First-principles data

| compound | theory | most stable charge with Fermi level in mid gap [e] |
|---|---|---|
| Te_Se in free-standing monolayer Janus 2H-MoSSe | r²SCAN+rVV10 | 0.00 |
| Hf on W's site beside O on Se's site in free-standing monolayer 2H-WSe2 | rev-vdW-DF2 | -1 |
| outer-site C_N defect in freestanding single-layer MoSi2N4 | rev-vdW-DF2 | -1 |